## Y<sub>12</sub>Co<sub>6</sub>Sb [Im-3, #204]
DFT-r2SCAN results
formation energy: -0.22 eV/atom

## Fe<sub>5</sub>Co<sub>3</sub> [P4/mmm, #123]
DFT-r2SCAN results
wavelength (dip in reflectance): 490 nm
reflectance (dip in reflectance): 49 %

## LaRh<sub>2</sub>Cu<sub>3</sub> [P6/mmm, #191]
DFT-r2SCAN results
volume: 16.0 Å³/atom

## SrNiRu2O8 [C2/m]
r2SCAN+U results
net magnetic moment: 0.00 μB/atom